Calculated properties

formula & symmetry & system & theory & remark & result \\
\hline
indium gallium zinc oxide & P2/m, No. 10 & Ga vacancy next to a Si-for-Ga substitution, Ga and Zn ordered in rows, charge -1, spin 1/2, about C1 symmetry, nucleus: In with 6 O at 2.09 to 2.29 Å, 4.83 Å from the atom with the most spin & DD-PBE0 on HSE06 geometries & this charge is never the stable one & ¹¹⁵In nuclear quadrupole coupling constant 221 MHz; spin-up minus spin-down electron count in the atom's Voronoi cell 0.000 electrons \\
pair of neutral Cr and I atoms in vacuum & - & spin-polarized (unrestricted), lowest state found & scalar-relativistic r2SCAN & - & net number of unpaired electrons at 0.9 Å 1; net number of unpaired electrons at 1 Å 3; net number of unpaired electrons at 1.1 Å 3; net number of unpaired electrons at 1.2 Å 3; net number of unpaired electrons at 1.3 Å 5; net number of unpaired electrons at 1.4 Å 5 \\
bare CoSi$_{2}$(111) slab whose topmost trilayer is Si–Co–Si & - & surface Si atom (bonded to 3 Co and 3 Si, and to Cl of the adsorbate; level with the adsorbate-free surface's top heavy atom) beside reacted Si2Cl6 (split into Cl5Si2 (on Co) and Cl (on Co and Si)), at a coverage of 0.91/nm² & RPBE ΔSCF on r2SCAN+rVV10 geometries & its lab check passed, but had no case like this; other products may be lower & BE(Si 2p3/2) relative to the Fermi edge with single-line experimental calibration 99.68 eV; Si 2p3/2 chemical shift referenced to the substrate's own Si 2p3/2 line 0.19 eV \\
gas-phase EI fragmentation pathway IrO$_{2}$I + e⁻ → IrO$_{2}$ + I⁺ + 2e⁻ & - & - & PBE0-D3(BJ)//ωB97X-D3(BJ) & not checked against measurements; includes a large, rough spin-orbit shift & thermochemical threshold at 0 K 12.99 eV \\
amorphous SiO2 with 4.1 OH per nm² & - & reaction O-H* + MoCl5 → O-MoCl4* + HCl, 1.45 nm² cell & rev-vdW-DF2//r2SCAN+rVV10 & not checked against measurements; one patch of a glass that a learned potential made; the slab has a lower form & energy of the adsorbed products relative to the separated reactants -0.45 eV; E(separated products) − E(separated reactants) -0.15 eV; ΔE$_{r}$ for non-interacting reactants going to non-interacting products, with the surface annealed -0.39 eV; desorption energy E$_{des}$ of the gas-phase product 0.31 eV \\
bare W(110) vs. amorphous Si$_{3}$N$_{4}$, NH$_{2}$ and NH densities 4.3 and 4.3 nm⁻² & - & initial uptake of tetrakis(tert-butoxo)hafnium after the inhibitor 3-hexyne (100 Pa; a layer with a one-molecule gap in each cell wherever it stays), under 10 Pa of precursor & transition-state theory on rev-vdW-DF2//r2SCAN+rVV10 (no better than guessing on published processes) & this method missed its lab check on sticking probabilities; first steps on ideal surfaces, not a film's selectivity; one patch of a glass that a learned potential made; the slab has a lower form; this approach missed its lab check on selectivity; uptake on W(110) is rough & lg of the substrate-to-substrate uptake rate ratio, W(110) divided by Si$_{3}$N$_{4}$, T = 150 °C -9.6; lg of the substrate-to-substrate uptake rate ratio, W(110) divided by Si$_{3}$N$_{4}$, T = 250 °C -7.8; lg of the substrate-to-substrate uptake rate ratio, W(110) divided by Si$_{3}$N$_{4}$, T = 350 °C -6.6 \\
gallium mononitride & - & Ca-for-Ga substitution, charge state -1, free-carrier scattering neglected, defect concentration 1 × 10²⁰ cm⁻³, T = 300 K, RTA & PBEsol (partly with r2SCAN force constants) + T-matrix and Boltzmann transport & the same calculation in r2SCAN missed its lab check on dopants that give free carriers; the defect's scattering is probably a little low & vibrational frequency below which modes carry 50% of the phonon heat flux 2.5 THz; Λ$_{ph}$ at 50% cumulative κ$_{ph}$ 330 nm \\
gaseous TaCl5(CO) & - & name: carbonylpentachlorotantalum & PBE0-D3(BJ)//ωB97X-D3(BJ) & not checked against measurements & vertical IP 10.48 eV; adiabatic ionisation energy 9.92 eV; vertical first electron affinity 2.27 eV; adiabatic electron affinity (AEA) 2.86 eV; vertical electron detachment energy of the anion 3.32 eV \\
Zr–O bond cleavage in Zr(OH)$_{3}$-OZr(OH)$_{3}$ (a cluster model of ZrO$_{2}$) by H$_{3}$PO$_{4}$ in aqueous solution & - & with 3 extra explicit water molecules and 1 M etchant, route where the new group first attaches to the metal & ωB97M-V/SMD//B3LYP-D4 & this method missed its lab check; includes the metal's uptake of water; the metal may hold too few waters; forms with a further bridge, which can be much lower, were left out & free energy of intermediate 3 with respect to the isolated reactants at 25 °C (bond not yet cleaved, metal bearing a new group other than water) -99.9 kJ mol⁻¹; Gibbs energy of the fourth intermediate relative to the separated reactants (with the bond whole and a new group other than water on the metal, 25 °C) -124.9 kJ/mol; Gibbs energy at 25 °C of the fifth transition state, in which the zirconium–oxygen bond breaks, measured from the separate reactants -50.7 kJ mol⁻¹; Gibbs energy ΔG of the post-reactive complex relative to the reactants at infinite separation (25 °C) -90.4 kJ mol⁻¹ \\
dissociative attachment of a free electron to Se(SiH$_{3}$)Cl (gas phase, products Se(SiH$_{3}$)⁻ and Cl) & - & - & PBE0-D3(BJ)//ωB97X-D3(BJ) & not checked against measurements & thermochemical threshold at 0 K -0.03 eV \\
P at the coherent Rh(111)/Ru(0001) interface & - & areal solute density 1/0.75 nm⁻², commensurate 1:1 surface cells, θ = 0°, ε(Ru) = -0.6%, -0.6% & DFT (r2SCAN) & not checked against measurements; an idealized interface, with no sites tried inside the Ru; the host has moments that may be an artifact; the conductor would break within itself first & E(solute on Ru fracture surface) − E(substitutional solute in bulk Rh) -1.82 eV \\
wurtzite cadmium(II) selenide & - & Hf-for-Cd substitution & hybrid DFT (HSE06) & a further charge may be stable & most positive thermodynamically stable charge state 2 e; lower limit of the stable charge states 0.00 e \\
the aqueous cleavage of the Si-N bond of SiF3-N(SiH3)2 (a cluster model of silicon nitride) by HF2⁻ & - & 3 further explicit waters, etchant at 1 mol/L, associative path & DLPNO-CCSD(T)/CBS//B3LYP-D4 plus ωB97M-V/SMD solvation & this method missed its lab check & ΔG$_{TS4}$ relative to the sum of the isolated reactants (Si-N scission, T = 25 °C) -52.5 kJ mol⁻¹; Gibbs energy ΔG of the post-reactive complex relative to the reactants at infinite separation (25 °C) -73.6 kJ mol⁻¹ \\
polar orthorhombic (Pca21) ZrO2 with Y on 6.25% of the cation sites and compensating vacancies on 1.56% of the O sites & - & clamped to the polar phase's (001) plane at +1% biaxial strain, in its own lowest orientation, one quasi-random Zr30Y2O63 cell & DFT (r2SCAN) & not checked against measurements & calculated band-gap energy (counting any defect levels) 3.82 eV \\
reaction MoO2(acac)2* → MoO2(CH3C(O)CHC(CH2)O)(acac)* + H* on Mo(321) & - & acac: acetylacetonate & r2SCAN+rVV10//rev-vdW-DF2 & the same calculation in rev-vdW-DF2 missed its lab check & intrinsic activation energy of the surface step, from the adsorbed reactant 0.13 eV; transition-state energy relative to the gas-phase reactant -7.50 eV \\
WO_ads → W_ads + O_ads on tetragonal-phase WSi$_{2}$(112), Si-terminated & - & - & harmonic transition-state theory on optB88-vdW//rev-vdW-DF2 & the same calculation in rev-vdW-DF2 missed its lab check on barriers; the saddle has no imaginary mode on a rigid slab; a much lower path may exist & lg(k$_{fwd}$/s⁻¹) at 200 °C -4.5; lg(k$_{fwd}$/s⁻¹) at 300 °C -1.6; lg(k$_{fwd}$/s⁻¹) at 400 °C 0.5 \\
elementary step Si$_{3}$H$_{8}$* → SiH$_{3}$SiHSiH$_{3}$* + H* on the Si termination of tetragonal MoSi$_{2}$(112) at 12.1 nm⁻² O precoverage & - & slab area 1.24 × 10⁻¹⁴ cm² per cell & harmonic transition-state theory on RPBE//rev-vdW-DF2 & the layer has a lower arrangement that the search missed; the surface itself rearranges; may include a further rebuilding of the surface & log10 of the reactive sticking coefficient at 300 °C, neglecting site blocking by the layer -17.3 \\
the reaction H2* → 2 H* on Ir(111) precovered with 2.5 (MeCp) per nm² & - & 1.61 nm² cell & r2SCAN+rVV10//rev-vdW-DF2 & the same calculation in rev-vdW-DF2 missed its lab check on clean surfaces' barriers; the saddle is mainly another motion than the bond's breaking & intrinsic activation energy of the surface step, from the adsorbed reactant 0.26 eV; reverse E$_{a}$ relative to isolated adsorbed products 1.34 eV; transition-state energy relative to the gas-phase reactant 0.19 eV \\
P4mm KNbO$_{3}$(001) ferroelectric capacitor with IrO$_{2}$-terminated SrIrO$_{3}$(001) top and bottom electrodes in short circuit & - & 17 cation-containing layers, KO facing the electrodes, cubic SrIrO$_{3}$ perovskite strained into registry with the film, atomically abrupt, monodomain & r2SCAN+rVV10 & not checked against measurements; sensitive to spin & electric field across the film thickness (negative when opposing the polarisation) -2.8 MV/cm \\
gas-phase reaction GePhCl3 → GeCl3 + Ph & - & - & ωB97M-V//PBE0-D3(BJ) & not checked against measurements & ΔH$_{diss}$(298 K) of the bond 363.2 kJ mol⁻¹; reaction free energy at 298 K and 1 bar 309 kJ mol⁻¹; reaction free energy at 500 K and 1 bar 270 kJ mol⁻¹; reaction free energy at 700 K and 1 bar 232 kJ mol⁻¹ \\
tantalum heminitride & P$\bar{3}$m1, No. 164 & randomly distributed substitutional Si on Ta sites, mean over directions with stationary atoms, defect-to-lattice-site ratio 6.1:100, or 9% of the tantalum positions & LDA + Kubo-Greenwood on PBEsol geometries & not checked against measurements; many defects may have changed form on relaxing; a cell changed shape, which a film might not allow & residual electrical resistivity 64.9 uOhm cm; ρ$_{res}$/c (c = defect concentration) 11 μΩ cm per % of sites \\
aluminium nitride & - & C-for-N substitution, charge state q = 0, spin S = 1/2, defect density 1×10²⁰ cm⁻³, relaxation time approximation at 300 K & PBEsol (partly with r2SCAN force constants) + T-matrix and Boltzmann transport & the same calculation in r2SCAN missed its lab check; leaves out scattering by the defect's spin or reorientation; from a small supercell, whose images affect the defect strongly; rough, as a distortion around the defect is nearly unstable; the force constants are rough; sensitive to a small gap between the defect's levels & vibrational frequency below which modes carry 50% of the phonon heat flux 7.7 THz; Λ$_{ph}$ at 50% cumulative κ$_{ph}$ 45 nm \\
amorphous MoO3 with 4.1 OH per nm² (a model of molybdenum's native oxide) & - & reaction O-H* + Ru(tmm)(CO)3 → O-Ru(CO)3(tmm·H)* (Ru(tmm)(CO)3 = tricarbonyl(trimethylenemethane)ruthenium), 1.46 nm² cell & r2SCAN+rVV10 & not checked against measurements; one patch of a glass that a learned potential made & energy of the adsorbed products relative to the separated reactants -1.36 eV \\
2×1 reconstruction of the Si$_{0.5}$Ge$_{0.5}$ (100) surface terminated with one hydrogen per dimerized atom & - & reaction Ge-H* + GeH4 → Ge-GeH3* + H2, supercell area 1.22 nm², p$_{gas}$ = 10 Pa & transition-state theory on ωB97M-V//r2SCAN+rVV10 & r2SCAN+rVV10 missed its lab check on sticking probabilities; one random arrangement of the alloy & Arrhenius activation energy referenced to the adsorbed state at 250 °C 2.38 eV; log10 of the rate constant from the adsorbed state in s⁻¹ at 250 °C -10.7; log10 of the reverse rate constant in s⁻¹ at 250 °C -16.0; log10 of the reactive sticking probability at 250 °C -23.0 \\